Simulation summary

disordered RuO2 layer on Ru(0001), with 3.8 OH per nm² (a model of ruthenium's native oxide), reaction O-H* + Ru(acac)3 → O-Ru(acac)2* + Hacac (Ru(acac)3 = tris(acetylacetonato)ruthenium), 1.57 nm² cell by r²SCAN+rVV10 (remark: one patch of a glass that a learned potential made) → newly formed Ru-O bond length in the product 1.93 Å
clean W(110) surface, H2 adsorbed on a full inhibitor layer of ethanethiol (bound by EtSH → C2H5S* + ½ H2; 6.1 per nm²), 1.48 nm² cell by r²SCAN+rVV10 (remark: this method missed its lab check on layers' densities and losses) → molecular adsorption energy (negative if bound) -0.03 eV
bare TiN(100), reaction [C6H6N]* + W(CO)6 → [C6H6N]W(CO)5* + CO at a full inhibitor layer of aniline (bound by aniline → C6H6N* + ½ H2; 4.5 per nm²), 1.78 nm² cell, gas at 10 Pa by transition-state theory on r²SCAN+rVV10 (remark: not checked against measurements; from a constrained structure, not a true saddle; its electronic state is in doubt; the final products' energy is unknown; with estimated vibrations) → log10 of the net rate per site in s⁻¹ at 150 °C, for this reaction in the absence of competing ones -62.6, log10 of the net rate per site in s⁻¹ at 250 °C, for this reaction in the absence of competing ones -51.0, log10 of the net rate per site in s⁻¹ at 350 °C, for this reaction in the absence of competing ones -43.1
amorphous SiO2 with 4.1 OH per nm², carrying the product of O-H* + Mo(MeCp)(CO)2(NO) → O-Mo(CO)2(NO)* + MeCpH, reaction Mo(CO)2(NO)* + H2 → MoH(CO)2(NO)* + H* (with that H on an atom that held the fragment), 1.45 nm² cell, gas at 10 Pa by transition-state theory on optB88-vdW//r²SCAN+rVV10 (remark: not checked against measurements; one patch of a glass that a learned potential made; the slab has a lower form; with estimated vibrations) → log10 k_fwd (k_fwd in s⁻¹, adsorbed reactant) at 250 °C 3.6
clean Cu(111) surface, reaction HfCp(OMe)3 → Hf(C5H5)(OMe)2* + OMe* (HfCp(OMe)3 = (cyclopentadienyl)trimethoxohafnium) at a full inhibitor layer of acetylacetone (enol) (bound by Hacac → C5H7O2* + ½ H2; 2.7 per nm²), less one molecule per cell,, 1.48 nm² cell by optB88-vdW//r²SCAN+rVV10 (remark: not checked against measurements; the inhibitors move aside, over an unknown barrier) → ΔE_rxn (separated reactants → adsorbed products) -0.18 eV
(2×1)-reconstructed Si0.5Ge0.5(100) with each dimer atom capped by one H, reaction B2H6 → B2H5* + H* (opening one of the surface's Si-Ge bonds), 1.22 nm² cell by ωB97M-V//r²SCAN+rVV10 (remark: not checked against measurements; one random arrangement of the alloy) → ΔE_rxn (separated reactants → adsorbed products) -0.07 eV
bare Ru(0001), reaction [C2H3O2]* + Ru(cymene)(chd) → [C2H3O2]Ru(cymene)* + chd (Ru(cymene)(chd) = (1,3-cyclohexadiene)(p-cymene)ruthenium) at a full inhibitor layer of acetic acid (bound by AcOH → C2H3O2* + ½ H2; 7.6 per nm²), less one molecule per cell,, 1.57 nm² cell, gas at 10 Pa by transition-state theory on r²SCAN+rVV10 (remark: not checked against measurements; a spectator ligand has slipped on or left its metal; an unconfirmed saddle; with estimated vibrations) → log10 of the net rate per site in s⁻¹ at 150 °C, for this reaction in the absence of competing ones -27.4, log10 of the net rate per site in s⁻¹ at 250 °C, for this reaction in the absence of competing ones -22.1, log10 of the net rate per site in s⁻¹ at 350 °C, for this reaction in the absence of competing ones -18.8
hydroxylated m-ZrO2(-111) with 4.5 bridging OH/nm², reaction O-H* + MoCl5 → O-MoCl4* + HCl at a full inhibitor layer of trimethoxy(propyl)silane (bound by Si(nPr)(OMe)3 + H* → SiC5H13O2* + CH4O; 2.3 per nm²), less one molecule per cell,, 1.33 nm² cell, gas at 10 Pa by transition-state theory on optB88-vdW//r²SCAN+rVV10 (remark: not checked against measurements; other bonds change too; with estimated vibrations) → log10 of the net rate per site in s⁻¹ at 250 °C, for this reaction in the absence of competing ones 4.1, log10 of the net rate per site in s⁻¹ at 400 °C, for this reaction in the absence of competing ones 4.1, log10 of the net rate per site in s⁻¹ at 550 °C, for this reaction in the absence of competing ones 4.0
amorphous HfO2 with 6.7 OH/nm², reaction O-H* + GaCl3 → O-GaCl2* + HCl at a full inhibitor layer of (dimethylamino)trimethylsilane (bound by SiMe3(NMe2) + H* → SiC3H9* + C2H7N; 2.5 per nm²), less one molecule per cell,, 1.19 nm² cell by ωB97M-V//r²SCAN+rVV10 (remark: not checked against measurements; one patch of a glass that a learned potential made) → ΔE_rxn (separated reactants → adsorbed products) -1.70 eV, overall energy change of reaction from isolated reactants to isolated products -1.38 eV
H/Si(100)-(2×1) at one H per dimer atom, reaction Si-H* + MoO2(acac)2 → Si-(MoO2(acac)2·H)* (MoO2(acac)2 = bis(acetylacetonato)dioxomolybdenum), 2.36 nm² cell, gas at 10 Pa by transition-state theory on optB88-vdW//r²SCAN+rVV10 (remark: r2SCAN+rVV10 missed its lab check on sticking probabilities; a spin crossing wasn't calculated; the path was followed in a higher electronic state) → log10 of the net rate per site in s⁻¹ at 150 °C, for this reaction in the absence of competing ones -2.6, log10 of the net rate per site in s⁻¹ at 250 °C, for this reaction in the absence of competing ones -2.7, log10 of the net rate per site in s⁻¹ at 350 °C, for this reaction in the absence of competing ones -3.9, log10 of the net rate per site in s⁻¹ at 450 °C, for this reaction in the absence of competing ones -5.3
clean Mo(110) surface, reaction [C4H7O]* + MoF6 → F* + [C4H7O]MoF5* at a full inhibitor layer of butanal (bound by butanal → C4H7O* + ½ H2; 5.9 per nm²), 1.54 nm² cell, gas at 10 Pa by transition-state theory on r²SCAN+rVV10 (remark: not checked against measurements; each molecule is taken to wait as the bound ion; from a constrained structure, not a true saddle; other bonds change too; the adsorbed precursor is ionized, so this holds only at about one per cell; the product can fall back, so it assumes a further step that takes 1 s; the top may be a constrained point on the way into the layer; with estimated vibrations) → log10 of the net rate per site in s⁻¹ at 250 °C, for this reaction in the absence of competing ones -5.9, log10 of the net rate per site in s⁻¹ at 400 °C, for this reaction in the absence of competing ones -4.9, log10 of the net rate per site in s⁻¹ at 550 °C, for this reaction in the absence of competing ones -5.8
wurtzite CoO(0001) with 5.7 bridging OH per nm² (a model of cobalt's native oxide), reaction [C6H6N]* + Ru(tmm)(CO)3 → [C6H6N]Ru(tmm)(CO)2* + CO (Ru(tmm)(CO)3 = tricarbonyl(trimethylenemethane)ruthenium) at a full inhibitor layer of aniline (bound by aniline + OH* → C6H6N* + H2O; 3.6 per nm²), 1.40 nm² cell, gas at 10 Pa by transition-state theory on HSE06-D3(BJ)//r²SCAN+rVV10 (remark: not checked against measurements; from a constrained structure, not a true saddle; the final products' energy is unknown; with estimated vibrations) → log10 of the net rate per site in s⁻¹ at 150 °C, for this reaction in the absence of competing ones -43.3, log10 of the net rate per site in s⁻¹ at 250 °C, for this reaction in the absence of competing ones -35.2, log10 of the net rate per site in s⁻¹ at 350 °C, for this reaction in the absence of competing ones -29.6
bare NiAl(110) slab, reaction [C4H9S]* + Ru(EtCp)2 → EtCp* + [C4H9S]Ru(EtCp) (Ru(EtCp)2 = bis(ethylcyclopentadienyl)ruthenium) at a full inhibitor layer of butanethiol (bound by BuSH → C4H9S* + ½ H2; 6.5 per nm²), 0.92 nm² cell by rev-vdW-DF2//r²SCAN+rVV10 (remark: not checked against measurements; a surface atom is drawn up, over an unknown barrier; an inhibitor lifts off the surface, over an unknown barrier; crowded by its periodic images; from a constrained structure, not a true saddle) → activation barrier relative to the adsorbed state 4.70 eV
clean Co(0001) surface, reaction [C2H5O]* + MoCl5 → Cl* + [C2H5O]MoCl4* at a full inhibitor layer of ethanol (bound by EtOH → C2H5O* + ½ H2; 5.4 per nm²), 1.47 nm² cell, gas at 10 Pa by transition-state theory on r²SCAN+rVV10 (remark: not checked against measurements; from a constrained structure, not a true saddle; the adsorbed precursor is ionized, so this holds only at about one per cell; the product can fall back, so it assumes a further step that takes 1 s; the rate leaves out the wait in a deeper state, so may be far too fast; the separated products may be too high; the top may be a constrained point on the way into the layer; with estimated vibrations) → log10 of the net rate per site in s⁻¹ at 250 °C, for this reaction in the absence of competing ones 4.1, log10 of the net rate per site in s⁻¹ at 400 °C, for this reaction in the absence of competing ones 3.8, log10 of the net rate per site in s⁻¹ at 550 °C, for this reaction in the absence of competing ones 1.3
hydroxylated wurtzite ZnO(0001), with 5.6 bridging OH per nm², reaction [C4H9S]* + MoO2Cl2 → Cl* + [C4H9S]MoO2Cl at a full inhibitor layer of butanethiol (bound by BuSH + OH* → C4H9S* + H2O; 5.5 per nm²), less one molecule per cell,, 1.44 nm² cell, gas at 10 Pa by transition-state theory on HSE06-D3(BJ)//r²SCAN+rVV10 (remark: not checked against measurements; from a constrained structure, not a true saddle; the polar slab has an unscreened field; the top may be a constrained point on the way into the layer; with estimated vibrations) → Arrhenius activation energy for reaction from the adsorbed state (400 °C) 0.66 eV, log10 k_fwd (k_fwd in s⁻¹, adsorbed reactant) at 400 °C 6.2, log10 of the reactive uptake coefficient at 400 °C -7.9
amorphous Al2O3 (7.2 OH per nm²) after chemisorption of (ethylcyclopentadienyl)(pyrrolyl)ruthenium as O-Ru(EtCp)* at O-H* sites with release of pyrrole, reaction Ru(EtCp)* + H2 → RuH* + EtCpH, 1.11 nm² cell, gas at 10 Pa by transition-state theory on r²SCAN+rVV10 (remark: not checked against measurements; from a constrained structure, not a true saddle; one patch of a glass that a learned potential made; the precursor's own reaction is doubtful; the reference surface relaxed to a lower form; the slab has a lower form; with estimated vibrations) → log10 A (s⁻¹), reaction from the adsorbed state, 250 °C 13.1, log10 k_fwd (k_fwd in s⁻¹, adsorbed reactant) at 250 °C 4.5